DFT results

(10-10)-oriented ScAl2N3 surface (space group P-3m1), 9.1 Å slab
functional: PBEsol
calculated smallest direct gap: 1.546 eV

titanium dioxide (TiO2), (110) surface slab, approx. thickness 8 Å, Se instead of the outermost O
functional: PBE
remark: doubtful
work function: 4.39 eV

NaCl-type barium telluride
functional: PBE
lattice constant a: 7.073 Å
density: 4.972 g/cm³
mean distance to the nearest neighbour: 3.537 Å
shortest distance between two atoms: 3.537 Å
experimental value: a = 7 Å (cF8), density = 5.13 g/cm³ (298 K)

CdZn2O3 (space group R3)
functional: HSE06@PBE
calculated band gap: 1.79 eV

MgCdZn2O4 (space group Cm)
functional: PBE+D3(BJ)
mean electron effective mass: 0.18 m_e

zinc-blende BP (space group F-43m), (110) surface, 16.0 Å film
functional: LDA
ionization energy: 5.64 eV

β-GaAlO3 (space group C2/m), (100) surface, 17.7 Å film
functional: HSE06@PBE
electron affinity: 3.43 eV

GeBiGaSe4, sheet
functional: PBE
ionization energy: 5.33 eV